Calculated properties

Calculations on an O atom (neighbours In at 2.08 Å (which has 4 O), In at 2.20 Å (5 O), In at 2.22 Å (5 O), In at 2.23 Å (5 O); 2.3 Å from the defect) at an O vacancy (charge 0; the missing O was bonded to 3 In; nearest metals In at 1.7 Å, In at 1.9 Å, In at 2.3 Å, In at 3.1 Å and Ga at 3.3 Å) in non-crystalline In–Ga–Zn oxide with [In]:[Ga]:[Zn] = 2:1:1 with LAK on r2SCAN geometries (remark: such values missed their lab check; a learned potential made the glass) yield a ¹⁷O quadrupolar coupling constant C_Q of -2.12 MHz and an asymmetry parameter η of the electric field gradient tensor of 0.15.
With DD-r2SCAN, we obtain for interstitial O (Oᵢ) in HfZrO₄ (space group Pc, No. 7) (ordered alloy, ground-state structure in each charge state) (remark: not checked against measurements) a relaxation volume in charge state 0 of 6.1 Å3, a formation energy sensitivity to equibiaxial tensile strain in the (001) plane for the defect with charge 0, ∂E_form/∂ε of -31 meV/% and a ∂E_form/∂ε for [100] uniaxial loading with free lateral relaxation, tensile strain positive, charge 0 of -16 meV/%.
With r2SCAN, we obtain for the (22-41)[1-100] symmetric tilt grain boundary in hcp Hf (remark: not checked against measurements; may depend on the cell's size) a reversible work of separation into plain, relaxed crystal faces of 3.37 J m⁻².
Calculations on an isolated neutral Mg–Mn atom pair (lowest-energy electronic solution found, vs. two non-interacting atoms) with scalar-relativistic CCSD(T) (remark: not checked against measurements) yield an interatomic potential at 0.15 Å of 10315.9 eV, an interatomic potential at 0.2 Å of 5878.5 eV, an interatomic potential at 0.25 Å of 3708.7 eV, an interatomic potential at 0.3 Å of 2523.1 eV, an interatomic potential at 0.35 Å of 1714.0 eV and an interatomic potential at 0.4 Å of 1185.1 eV.